1. VHgAgO$_4$ (space group C2): r²SCAN computed smallest direct gap 2.07 eV
2. BaInS2Cl (space group Pmc21, orthorhombic): HSE06 computed smallest direct gap 2.94 eV
3. Li$_2$RbAs (space group Pmmn): HSE06 computed smallest direct gap 1.30 eV
4. CuBr (cuprous bromide) (space group P6$_2$22): HSE06 computed smallest direct gap 2.13 eV [measured: CuBr (F-43m): band gap = 2.94 eV (298 K)]
5. NaNbCl$_6$ (sodium hexachloroniobate(V)) (space group P312): HSE06 computed smallest direct gap 3.44 eV
6. Ca$_3$AsCl$_3$ (space group Pm$\bar{3}$m): HSE06 computed smallest direct gap 2.76 eV
7. CuSrO$_2$I (space group Cmcm): HSE06 computed smallest direct gap 0.97 eV, calculated density 4.81 g cm⁻³
8. TiAgF$_6$ (space group P$\bar{1}$): HSE06 computed smallest direct gap 2.98 eV
9. NaBaAlH6 (space group F-43m): HSE06 computed smallest direct gap 4.28 eV
10. BiKRb$_2$Br$_6$ (space group I4/m): r2SCAN+rVV10 computed smallest direct gap 3.97 eV
11. HgAg$_2$O$_2$ (space group P4$_3$2$_1$2): PBE computed smallest direct gap 0.47 eV
12. GaTeI (space group Pnma): HSE06 computed smallest direct gap 2.41 eV
13. CeOF (cerium(III) oxyfluoride) (space group P4/nmm): HSE06 computed smallest direct gap 3.93 eV
14. TlNbWO6 (space group Ima2): HSE06 computed smallest direct gap 4.46 eV, calculated density 6.82 g cm⁻³, E$_{compound}$ − E$_{competing}$ phases -17 meV atom⁻¹
15. cubic cadmium peroxide: HSE06 computed smallest direct gap 3.20 eV
16. KNa2Sb (space group Fm-3m): HSE06 computed smallest direct gap 1.50 eV [measured: band gap = 1.0 eV (cubic, AlCu2Mn type, p-type)]
17. perovskite potassium copper trifluoride (space group I4/mcm): HSE06 computed smallest direct gap 4.47 eV
18. Y2WO6 (space group C2/c): PBE computed smallest direct gap 2.41 eV
19. RbBiF$_6$ (rubidium hexafluorobismuthate) (space group Fm$\bar{3}$m): PBE0 computed smallest direct gap 6.70 eV, calculated density 3.03 g cm⁻³, E$_{compound}$ − E$_{competing}$ phases -97 meV atom⁻¹
20. Fe$_2$GeO$_5$ (space group I4$_1$/amd): r2SCAN+U computed smallest direct gap 1.78 eV
21. SrBr$_2$ (strontium dibromide) (space group P2$_1$/m): r²SCAN computed smallest direct gap 5.08 eV
22. K$_{35}$F$_{37}$ (space group P$\bar{1}$): HSE06 computed smallest direct gap 2.80 eV
23. NbNSe (space group P213): r2SCANh computed smallest direct gap 2.29 eV, calculated density 6.78 g cm⁻³, E$_{compound}$ − E$_{competing}$ phases 114 meV atom⁻¹
24. TiRaS$_3$ (space group Cmc2$_1$): HSE06 computed smallest direct gap 0.81 eV